Computed values

the reaction Ir(CO)* → Ir* + CO* on Ir(111) precovered with 5.8 CO per nm² (1.03 nm² cell) was studied in harmonic transition-state theory on RPBE//rev-vdW-DF2 (remark: may be too fast, as any rise to the separated fragments isn't counted), where its log10 k_fwd (s⁻¹) at 200 °C equals 0.4, its log10 k_fwd (s⁻¹) at 300 °C equals 2.4 and its log10 k_fwd (s⁻¹) at 400 °C equals 3.9.
FeB-type YPt (r2SCAN-relaxed structure, b < c < a) was studied in r2SCAN with spin–orbit coupling, where its Sharvin conductance per unit area through the (001) plane equals 0.304 ×10¹⁵ S/m², its Sharvin conductance per unit area through the (100) plane equals 0.432 ×10¹⁵ S/m², its Sharvin conductance per unit area through the (010) plane equals 0.456 ×10¹⁵ S/m², its Sharvin conductance per unit area through the (110) plane equals 0.458 ×10¹⁵ S/m², its Sharvin conductance per unit area through the (101) plane equals 0.362 ×10¹⁵ S/m² and its Sharvin conductance per unit area through the (011) plane equals 0.396 ×10¹⁵ S/m².
An O atom (bonded to 2 Ga and 1 Zn; 3.62 Å from the defect) at an O vacancy holding one H (charge -1; as H on metal; the missing O was bonded to 1 In and 3 Zn; nearest metals In at 1.6 Å, In at 1.8 Å, Zn at 2.0 Å, Zn at 3.6 Å and In at 3.9 Å) in amorphous InGaZnO4 (cooled at 270 K/ps) was studied in DFT-r2SCAN (remark: not checked against measurements; a learned potential made the glass; metals trap two of the electrons, and in HSE06 such forms are almost never as stable as charge +1; includes a lasting rearrangement of the glass; without the cell's charged background, about 0.2 eV higher per unit of positive charge; with the core hole its sign may differ), where its initial-state O 1s core-level shift (CLS) from the mean O binding energy in the defect-free film equals 0.33 eV and its defect-induced initial-state shift in the O 1s binding energy of the same atom equals 0.26 eV.
The reaction Si2H6(g) → Si2H5* + H* (dissociative adsorption) at the two atoms of one dimer (bare Si and bare Si) on clean Si(001)-2x1 with its in-plane lattice constant changed by +3.0% (lateral cell area of 2.51 nm²) was studied in r2SCAN+rVV10, where its ZPE(TS) − ZPE(adsorbed state) equals 0.00 eV, its ZPE(TS) − ZPE(separated reactants) equals 0.02 eV, its zero-point correction to E_ads before reaction equals 0.02 eV and its ZPE(product) − ZPE(separated reactants) equals 0.04 eV.
Within DFT-r2SCAN, the hcp Ru(0001) / Mo-terminated A15 Mo3Al(001) junction (listed bottom to top, common cell with 15:4 surface unit cells, peak strain 1.7%, successive crystals' close-packed directions rotated 14°) (remark: an idealized interface; a lower structure may exist) is found to have an interface plane spacing, Ru (lower) / Mo3Al (upper) of 0.20 Å, a shortest cross-interface Ru-Al distance, bottom Ru to top Mo3Al of 2.42 Å and a shortest cross-interface Ru-Mo distance, bottom Ru to top Mo3Al of 2.48 Å.
a bilayer of WSSe (S-W-Se from the bottom) on WSSe (Se-W-S from the bottom) in AbA BcB stacking (sites lettered from the bottom, anions in capitals, doped by two symmetric gates, carriers at 300 K, atoms held fixed, steps are vacuum above minus below, each extrapolated to the plane midway between the outermost atoms) was studied in r2SCAN+rVV10 (remark: this method missed its lab check), where its electrostatic potential step at p = 3×10¹³ cm⁻² equals -48.5 mV, its electrostatic potential step at p = 1×10¹³ cm⁻² equals -57.9 mV, its electrostatic potential step at p = 0.3×10¹³ cm⁻² equals -61.7 mV, its built-in potential step without free carriers equals -63.5 mV, its step in electrostatic potential with 0.3×10¹³ excess electrons per cm² equals -48.8 mV and its step in electrostatic potential with 1×10¹³ excess electrons per cm² equals -32.6 mV.
Within ωB97M-V//ωB97X-D3(BJ), the gas-phase dissociative ionization e⁻ + InMe2(nBu) → InMe(nBu) + CH3⁺ + 2 e⁻ (remark: not checked against measurements) is found to have a thermodynamic threshold energy at 0 K of 12.49 eV.
Within LDA on r2SCAN+rVV10 geometries, a free-standing (001) film of 6 cation layers cut from monoclinic (P21/c) Hf0.5Zr0.5O2 (Hf and Zr in alternate planes, with 2 H2O taken up on each face per 27 Å² cell) (remark: not checked against measurements; sensitive to the arrangement of H) is found to have an absolute vacuum-level difference between the two surfaces of 0.23 eV.
A free-standing (100) slab, 0.75 nm thick, of RuAl (ruthenium monoaluminide) (Pm-3m) (5 atomic layers, Al-terminated on both sides, ordered O adlayer of 5.6 atoms/nm² on the top surface) was studied in DFT-r2SCAN (remark: this method missed its lab check on elements' work functions), where its (Φ_top + Φ_bottom)/2 equals 3.88 eV.
Within CCSD(T)//ωB97X-D3(BJ), the gas-phase dissociative electron attachment e⁻ + SiMe2(NHSiMe3) → SiMe2⁻ + NHSiMe3 (remark: not checked against measurements) is found to have a thermodynamic threshold energy at 0 K of 3.28 eV.
the gas-phase dissociative ionization e⁻ + Te(OH)(OMe) → Te(OMe) + OH⁺ + 2 e⁻ was studied in PBE0-D3(BJ)//ωB97X-D3(BJ) (remark: not checked against measurements), where its thermodynamic threshold energy at 0 K equals 15.72 eV.
Within r2SCAN + a Boltzmann-Landauer line model, a polycrystalline fcc Rh interconnect line with a 1 nm nonconducting liner (trench twice as deep as wide, 295 K, diffuse walls, grains as long as the conductor is wide) (remark: not checked against measurements; some of the line model's inputs missed their lab checks; the functionals differ widely on the bulk resistivity) is found to have a unit-length resistance of the line at a trench width of 8 nm of 1670 Ω/μm, a unit-length resistance of the line at a trench width of 10 nm of 819 Ω/μm, a unit-length resistance of the line at a trench width of 15 nm of 249 Ω/μm, a unit-length resistance of the line at a trench width of 20 nm of 114 Ω/μm, a unit-length resistance of the line at a trench width of 50 nm of 12.2 Ω/μm and a unit-length resistance of the line at a trench width of 12 nm of 472 Ω/μm.
an N vacancy near the interface of Al2O3 on GaN(0001) (6.1 Å into the GaN from interface 2, the N face, (000-1), of GaN against Al2O3, at a site bonded to 4 Ga) was studied in HISS (remark: one site in one model; the same calculation in HSE06 missed its lab check), where its (+1/0) charge transition level above the VBM of GaN equals 3.55 eV and its (0/-1) charge transition level above the VBM of GaN equals 3.61 eV.
Within PBEsol (partly with r2SCAN force constants) + T-matrix and Boltzmann transport, Cd on Zn's site in wurtzite ZnO (P63mc) (neutral, 1e20 defects/cm³, averaged over directions) (remark: the same calculation in r2SCAN missed its lab check) is found to have a k_L (T = 200 K) of 49.9 W/m-K, a k_L (T = 400 K) of 24.4 W/m-K and a k_L (T = 600 K) of 15.6 W/m-K.
Within DFT-r2SCAN, a C vacancy near the interface of SiO2 on 4H-SiC(11-20) (4H-SiC side of interface 2, depth 3.8 Å, site with 4 Si neighbors) (remark: one site in one model; a metastable level in HSE06; a nearby site is lower; a lower state of another sort isn't counted; the same calculation in HSE06 missed its lab check) is found to have a defect level (+2/+1) above E_V of 4H-SiC of 1.03 eV.
Within optB88-vdW//rev-vdW-DF2, the reaction Si2H6* → SiH3SiH2* + H* on Si-terminated C54-TiSi2(111) precovered with 8.8 Br per nm² (1.36 nm² cell) (remark: the same calculation in rev-vdW-DF2 missed its lab check on clean surfaces' barriers; the layer has a lower arrangement that the search missed; the surface itself rearranges; the search may have missed a lower arrangement of the layer; may include a further rebuilding of the surface; the layer is metastable) is found to have an apparent activation energy relative to the gas-phase reactant of 1.16 eV.
Within LC-ωPBE-D3(BJ)/SMD//B3LYP-D4, Si-H cleavage by H2O(l) in Si(SiH3)F2-H (cluster model for Si) (neat H₂O, associative path, 3 added explicit H₂O) (remark: this method missed its lab check) is found to have a Gibbs energy change ΔG for forming the prereaction complex from the separated reactants at 25 °C of 19.6 kJ/mol, a Gibbs activation energy ΔG‡ of TS1 measured from the separate reactants (2 H transfers with formation of the Si-O bond, 25 °C) of 43.2 kJ/mol, a ΔG of the adduct intermediate with respect to the separate reactants at 25 °C of 21.9 kJ/mol, a free energy of the second transition state (Si–H bond breaking and hydrogen transfer) with respect to the isolated reactants at 25 °C of 64.8 kJ/mol and a Gibbs free energy change from the separated reactants to the product complex at 25 °C of -78.5 kJ/mol.
Within optB86b-vdW, 3-layer InSe with AbbA BccB CaaC stacking (bottom-up stacking notation, uppercase anions) (remark: not checked against measurements) is found to have a V_2 − V_1 (mean electrostatic potential at each layer's atoms, layers numbered from the bottom) of 8.8 mV and a V_3 − V_2 (mean electrostatic potential at each layer's atoms, layers numbered from the bottom) of -25.9 mV.
Palladium substituting for gallium in GaN (gallium(III) nitride) (net magnetization 2 μB (q = +1), 3 μB (q = 0)) was studied in DD-r2SCAN (remark: such barriers missed their lab check, and real ones can be far lower), where its E_b,n (classical, CC diagram, q = +1 before capture) equals 2.42 eV and its non-radiative hole-capture barrier by Marcus theory, starting from charge state 0 equals 0.02 eV.
Within LAK on r2SCAN geometries, an O atom (bonded to 3 In and 1 Ga at 1.89 to 2.45 Å) in amorphous indium-gallium oxide (3:1 In:Ga) (pristine structure from quench run 4) (remark: such values missed their lab check; a learned potential made the glass) is found to have a ¹⁷O C_Q of 3.53 MHz.
An O atom (bonded to 1 Ga and 3 Zn; 2.88 Å from the defect) at an O vacancy holding one H (charge +1; as H on metal; the missing O was bonded to 2 Ga and 1 Zn; nearest metals Ga at 1.8 Å, Zn at 1.9 Å, Zn at 2.5 Å, Ga at 3.2 Å and Zn at 3.6 Å) in amorphous Ga-Zn oxide (Ga:Zn = 1:2) was studied in HSE06 on r2SCAN geometries (remark: such values missed their lab check; a learned potential made the glass; includes a lasting rearrangement of the glass), where its ¹⁷O C_Q equals 3.68 MHz.
Within PBEsol + Boltzmann transport with a constant mean free path, YRuB2 (Pnma) (relaxed using the r2SCAN functional, b the shortest axis and c the longest) (remark: the same calculation in r2SCAN missed its lab check) is found to have an ordinary Hall coefficient R_0 at 295 K in a weak field parallel to a (negative for electron-like carriers) of 2.37 ×10⁻¹⁰ m³/C, a low-field ordinary Hall constant at 295 K for a field applied along the b direction (positive if hole-like) of 4.52 ×10⁻¹⁰ m³/C, a normal Hall coefficient at 295 K in a weak magnetic field parallel to c (negative for n-type conduction) of 3.29 ×10⁻¹⁰ m³/C and a directional mean of the ordinary Hall coefficient for ω_cτ ≪ 1 at 295 K (R_H < 0 for electrons) of 3.39 ×10⁻¹⁰ m³/C.
Within rev-vdW-DF2, HfNF* on Hf/N-terminated HfN(100) is found to have a net atoms-in-molecules (AIM) charge of the adsorbate of -0.96 e, an adsorption-induced work function change at a coverage of one adsorbate per 1.03 nm² of 0.71 eV and a highest harmonic vibrational frequency of the adsorbate of 735 1/cm.
Within DFT-HSE06, Y/Ta co-substituted HfO2 (monoclinic, P21/c) with cation fractions of 12.5% and 12.5%, respectively (0 GPa, Hf24Y4Ta4O64 quasirandom supercell, single configuration) (remark: not checked against measurements) is found to have an average high-frequency dielectric constant ε_∞ of 4.30.